Computed values

[LDA (VWN)] monoclinic Pd4CuIn in C2/m, (110)-oriented surface, 10.4 Å thick: density of states within about 0.2 eV of the Fermi level = 0.548 states/eV per atom
[TM] tetragonal YRh2Sn in I4/mmm: density of states within about 0.2 eV of the Fermi level = 0.403 states/eV per atom, mean Fermi velocity = 5.360 10⁵ m/s